DFT results

formula, case, method, remark, asymptotic reaction energy (separated reactants to separated products) [eV]
2Ga+1Al-backed N dangling-bond trap near Si3N4 on polar-face Al0.25Ga0.75N, "0.8 Å into the Al0.25Ga0.75N from interface 2, the N face, (000-1), of Al0.25Ga0.75N against Si3N4, total charge 0, reaction: N• + H2 → N-H + H", HSE06, one path at one site in one model; not checked against measurements, -0.34
Si dangling bond (backed by two Si and one O) near the interface of SiO2 on Si(001) under 1.5% biaxial compression, "0.7 Å into the Si from interface 2, total charge 0, reaction: Si• + H2 → Si-H + H", LC-ωPBE, one path at one site in one model; the same calculation in HSE06 missed its lab check, 1.13
a Si dangling bond (backed by three Si) near the interface of SiO2 on Si0.75Ge0.25(001) strained to Si, "0.8 Å into the Si0.75Ge0.25 from interface 2, total charge 0, reaction: Si• + HCl → Si-Cl + H", HSE06, one path at one site in one model; not checked against measurements, 1.26